First-principles data

Within rVV10, a neutral Ga-on-In antisite (site 6 of 7) in In7GaSe6S2 in P1 (32-atom cell, from the pure elements) is found to have a formation enthalpy of 0.0 eV.
A neutral vacancy on the molybdenum sublattice in MoNi9Ga2 intermetallic in P4/mmm (48-atom supercell, referenced to the pure elements) was studied in r²SCAN+rVV10, where its formation enthalpy equals 1.7 eV.
A neutral nitrogen interstitial defect in CaY8 intermetallic in I4/mmm (27-atom cell, Y-rich growth conditions) was studied in r²SCAN+D3(BJ), where its formation enthalpy equals -3.6 eV.
Within PET-OMat-S (machine-learned potential), a neutral vacancy on the iron sublattice (site 5 of 6) in iron zinc germanide (Fe14ZnGe) in Cmmm (32-atom supercell, referenced to the pure elements) is found to have a formation enthalpy of 1.9 eV.